r²SCAN run on Gd-Pt-In compound GdPt2In, (10-10) film, about 8 Å thick finished: magnetic moment = 1.8 μB/atom
optB88-vdW run on ordered Sc0.6Ga0.4N, (001) film, about 8 Å thick ({110} on the underlying cubic axes), with As for the outermost N finished: DOS near EF (about ±0.2 eV) = 0.297 states/eV per atom
GW (G0W0@r2SCAN) run on triclinic potassium silver cadmium selenide KAgCdSe2 [P-1, triclinic], Li dopant on an Ag site (site 2 of 2), 1 in 6 finished: calculated maximum gap around the Fermi energy = 2.807 eV, calculated ε(lowest unoccupied) − ε(highest occupied) = 2.807 eV
LDA run on Sr4Si3GeF4 [Pm] finished: harmonic average of the effective mass of holes over crystal directions = 1.039 mₑ
rMS-RPBEl run on Ta-W-Mo compound TaWMo2, (010) film, about 9 Å thick (on the ordered crystal's own axes), with Nb for the outermost Mo finished: electron work function = 4.5 eV
HISS run on cubic ordered In0.75Ga0.25Se [Pm-3m, cubic] finished: atomic volume = 24 A^3/atom
HSE06 run on monoclinic Mg-La-Co compound MgLa2Co2 [C2/m, monoclinic] finished: DOS near EF (about ±0.2 eV) = 0.372 states/eV per atom
LDA run on tetragonal Sc-Zr-In compound ScZr4In5 [P4/mmm, tetragonal] finished: calculated energy band gap = 0.0 eV